| compound | symmetry | case | method | remark | result | experiment |
|---|---|---|---|---|---|---|
| C15 Laves phase BaPd2 | - | neutral Ba vacancy, 24-atom simulation cell, Pd-rich chemical potentials | r²SCAN | - | formation energy E_f -0.26 eV | - |
| In3Ga3Se4Te2 | Cm, monoclinic | - | HSE06@PBE | - | theoretical energy band gap 0.97 eV | - |
| AgAu | P4/mmm, tetragonal | - | r²SCAN | doubtful | DOS near EF (about ±0.2 eV) 0.220 states/eV per atom | - |
| ZrRuN2 | R-3m | - | AM05 | - | theoretical energy band gap 0.32 eV | - |
| strontium chloride | Pnnm, orthorhombic | (100) slab, 16.5 Å thick layer | HSE06@PBE | - | theoretical energy band gap 6.35 eV | bulk SrCl2 (Fm-3m): band gap 7.5 eV |
| STO | P4/mmm, tetragonal | neutral Sr vacancy, biaxial ε∥ = +1.5% on (001), 30 atoms/cell | r²SCAN | doubtful | total magnetic moment per cell 2 Bohr magnetons | - |
| Fe2Co5 | C2/m, monoclinic | - | EAM (force field) | - | Hill-averaged shear modulus GH 46.94 GPa; polycrystalline Young's modulus (Hill) 128.3 GPa; isotropic Poisson ratio (VRH) 0.366; longitudinal sound velocity vl (polycrystalline) 5.093 km/s; aggregate shear-wave velocity VS 2.340 km/s; θD from elastic constants 350.4 K | - |
| SnSSe | P3m1 | sheet, 1 layer | PBE+D3 | - | cleaving energy 0.31 J m-2 | - |
| LaNiSi | I41md, tetragonal | (110) slab, 7.3 Å thick layer | GGA-PBEsol | - | DOS near EF (about ±0.2 eV) 0.669 states/eV per atom | - |
| Li4Ge4Ta3NbO20 | Pm | - | GGA-PBE | doubtful | me* 2.22 m_e | - |
| TaNbP2 | Imm2, orthorhombic | Ge at the P position (next to 4 Nb and 2 Ta), +0.5% biaxial strain in the (010) plane ({100} in the parent tetragonal cell), 1/18 doping | PET-OMat-S (machine-learned potential) | - | energy of substitution 1.83 eV | - |
| In2GaAlP4 | Cm, monoclinic | (010) slab, 8.0 Å thick layer | GGA-PBEsol | - | ionization energy 5.52 eV | - |
| Mo4Se3Te5 | Pm, monoclinic | W at the Mo position (site 3 of 4), substitution level 1/8 | rVV10 | - | a 6.260 Å; unit cell dimension b 3.469 Å; length of lattice vector c 13.72 Å; ⟨dNN⟩ (dopant site, 8-fold coordination) 2.802 Å; volume change per atom 0.266 % | - |
| 1T-PtSe2 | P-3m1 | neutral Se-on-Pt antisite, under -1.5% of biaxial strain in the (0001) plane, 27-atom cell | DFT-LDA | - | DOS near EF (about ±0.4 eV) 0.267 states/eV per atom | - |
| SiO2 | P6322 | - | AM05 | - | direction-averaged hole mass mh (harmonic mean) 1.715 m_e | - |
| BiCuSeO | P4/nmm, tetragonal | - | r2SCAN+D3(BJ) | - | theoretical widest band gap in the vicinity of the Fermi level 0.537 eV; theoretical energy gap between occupied and unoccupied states 0.537 eV | band gap 0.8 eV (ZrSiCuAs type, indirect) |
| MoSiC2 | P63mc, hexagonal | (11-20) slab, 4.7 Å thick layer | optB88-vdW | doubtful: it includes the strain energy of another functional's geometry | surface energy 2.17 J m-2 | - |
| Janus PtSSe | - | two-dimensional crystal, 2-layer slab | PBE+D3(BJ) | - | ⟨dNN⟩ 2.445 Å; separation of the outermost nuclei along the surface normal 7.413 Å; average interlayer distance d 4.867 Å | - |
| CsRbSnCl6 | F-43m, cubic | - | GGA-PBEsol | - | formation energy per atom -1.57 eV atom⁻¹ | - |
| RbPb2PBr2 | P-6m2, hexagonal | - | r²SCAN | - | a 4.253 Å; length of lattice vector c 12.50 Å | - |
| In3GaP4 | Cm, monoclinic | (010) slab, 6.1 Å thick layer | GGA-PBEsol | - | ionization energy 5.53 eV | - |
| WS2 | P63/mmc | Bi substituting for S, 1 in 16 | PBE+D3(BJ) | - | a 3.163 Å; length of lattice vector c 12.54 Å; ⟨dNN⟩ (dopant site, 3-fold coordination) 2.874 Å; volume change per atom 3.910 % | - |
| TiWO4 | I-4m2, tetragonal | (100) slab, 3.9 Å thick layer | AM05 | - | DOS near EF (about ±0.2 eV) 0.423 states/eV per atom | - |
| AgCu3O2 | R-3m, rhombohedral | (0001) slab, 6.1 Å thick layer | HSE | - | theoretical minimum direct band gap 2.268 eV | - |